At the PET-OMat-S (machine-learned potential) level, ordered Ti0.25Zr0.75Ni (space group No. 47) shows a lowest optical phonon at the zone centre (negative if imaginary) of -51.26 cm⁻¹.

According to GGA-PBEsol, Cu1 Pd2 Zr1 (space group No. 139) has a lowest optical phonon at the zone centre (negative if imaginary) of 140.9 cm⁻¹.

According to PET-MAD-S 1.6 (machine-learned potential), Cd4 Mg1 S4 Se1 (space group No. 44) has a lowest optical phonon at the zone centre (negative if imaginary) of 38.16 cm⁻¹.

According to LDA, Ag1 Co2 Cu1 (space group No. 99) has a lowest optical phonon at the zone centre (negative if imaginary) of 109.9 cm⁻¹.

At the SevenNet-0 (machine-learned potential) level, Ca1 Co1 Rh1 Si1 Sn1 (space group No. 44) shows a lowest optical phonon at the zone centre (negative if imaginary) of 76.12 cm⁻¹.

At the PET-MAD-S 1.6 (machine-learned potential) level, Al1 C1 Y1 (space group No. 63) shows a lowest optical phonon at the zone centre (negative if imaginary) of 158.2 cm⁻¹.

According to PET-OMat-S (machine-learned potential), Co1 P2 Pd1 Zr4 (space group No. 6) has a lowest optical phonon at the zone centre (negative if imaginary) of 96.30 cm⁻¹.

At the GGA-PBEsol level, Au1 Ni1 Pd4 Sn2 (space group No. 47) shows a lowest optical phonon at the zone centre (negative if imaginary) of 71.04 cm⁻¹.

At the GGA-PBEsol level, Ce1 Cu2 Si2 (space group No. 139) (external pressure of 4 GPa) shows a lowest optical phonon at the zone centre (negative if imaginary) of 91.33 cm⁻¹.

According to GGA-PBEsol, Au3 Gd1 Li2 (space group No. 123) has a lowest optical phonon at the zone centre (negative if imaginary) of 49.39 cm⁻¹.

According to SevenNet-0 (machine-learned potential), Pb2MgGeS4 (space group Pmm2) has a lowest optical phonon at the zone centre (negative if imaginary) of -142.4 cm⁻¹.

According to HSE06+D3(BJ), SbO2IF8 (space group P21/c) (at 6 GPa) has a lowest optical phonon at the zone centre (negative if imaginary) of 62.18 cm⁻¹.